Computed values

When the gas-phase reaction RuCp(dmpd) → Ru(dmpd) + Cp (dmpd: 2,4-dimethylpentadienyl) is calculated with ωB97M-V//PBE0-D3(BJ) (remark: not checked against measurements; unsure, as CCSD(T) disagrees), the DH_298 (bond dissociation enthalpy) is 528.5 kJ/mol, the ΔG (298 K, 1 bar) is 461 kJ/mol, the ΔG (500 K, 1 bar) is 415 kJ/mol and the ΔG (700 K, 1 bar) is 369 kJ/mol.
We ran ωB97M-V//ωB97X-D3(BJ) on the gas-phase dissociative electron attachment e⁻ + Ir(allyl)2 → Ir(allyl)⁻ + allyl (remark: not checked against measurements) and found that its Eth (thermochemical, 0 K) is 3.03 eV.
We ran LAK on r²SCAN geometries on a Ga atom (bonded to 4 O at 1.84 to 1.87 Å) in amorphous In-Ga-Zn-O (In:Ga:Zn = 2:1:1) (defect-free, quenched sample 7) (remark: such values missed their lab check; a learned potential made the glass) and found that its ⁷¹Ga quadrupolar coupling constant C_Q is 6.0 MHz.
We ran DD-RSH-CAM on a P_i center in Y3Al5O12 garnet (remark: a lower state may be missing; the guest may have taken a host atom's site; the host's gap may be too wide; this method missed its lab check) and found that its ε(−/3−) − Ev is 6.83 eV and its Ec − ε(−/3−) is 1.26 eV.
We ran r²SCAN+rVV10 on a single Ir adatom on one layer of pseudomorphic Pt on Ir(111) (remark: this method missed its lab check on metal adatoms; functionals disagree on its spin; the added element's arrangement is assumed) and found that its Ead, free-atom reference (negative for exothermic adsorption) is -4.318 eV.
When an isolated [111] nanowire with a diameter of 1.27 nm, made of copper (Fm-3m) (69 atoms per repeat) is calculated with r²SCAN, the density of states at the Fermi level is 0.418 states/(eV atom).
When the W2N (fcc metal with ordered N in half of its octahedral holes)(001) / fcc Cu(111) junction (listed from the bottom up, matched at 3:10 surface cells, strained by up to 1.1%, each crystal's close-packed rows turned from the last one's by 14°) is calculated with r²SCAN (remark: this method missed its lab check; an idealized interface), the work of adhesion between W2N (bottom) and Cu (top) is 2.81 J m⁻².
We ran HSE on the O_i–F_C center in 4H-carborundum (P63mc) (4H polytype, charge 0, spin 1/2, on the quasi-cubic site of C, about Cs symmetry, nucleus: Si with 4 C at 1.88 to 1.92 Å, 2.85 Å from the atom with the most spin, mean of 2 alike) (remark: probably depends on the cell's size; the isotropic part lacks core polarization) and found that its ²⁹Si principal hyperfine coupling constant (smallest in magnitude) is -27.6 MHz, its ²⁹Si principal hyperfine coupling constant (intermediate in magnitude) is -28.3 MHz and its largest-magnitude principal value of the ²⁹Si hyperfine tensor is -35.6 MHz.